Calculated properties

Task: estimate the DD-r2SCAN + one-dimensional multiphonon theory with HSE06 coupling result for Ge_Si–Sn_Si in alpha-quartz silicon dioxide (net spin 1 μB at charge -1 and 0 μB at charge -2) (remark: the same atoms are lower as another defect; the repulsion is overstated; such values missed their lab check badly, and real capture can be far faster).
Answer: direct multiphonon capture cross-section at 300 K (electron capture at charge -1) 8.6e-19 cm²

Q: What does PBEsol on HSE06 geometries give for La_Hf–Ta_Hf in ferroelectric orthorhombic hafnium dioxide (charge -3, spin 1/2, about C1 symmetry, nucleus: Ta with 6 O at 2.00 to 2.39 Å and 1 Hf at 2.93 Å, part of the defect and with the most spin) (remark: the electron may be partly the host's own)?
A: The net spin on the atom (in its Voronoi cell) is 0.472 electrons.